Compound; Symmetry; Theory; Remark; c [Å]
HfS2 (hafnium disulfide); P63mc, No. 186; r2SCAN+D3(BJ); doubtful; 11.85